compound  space group  method  result
IrSbTe(100) surface  P2$_{1}$3, No. 198  r²SCAN  ionization potential 4.98 eV
ZnSbO$_{2}$Cl  P2$_{1}$/c, No. 14  r2SCAN+rVV10  shear modulus 15 GPa; Young's modulus 37 GPa